Formula	Space group	Case	Theory	Lowest zone-centre optic mode frequency (negative when imaginary) [cm⁻¹]
Cd2SnPbGe2P2As2	No. 1	+0.8% equibiaxial strain in (100)	DFT (PBEsol)	31.36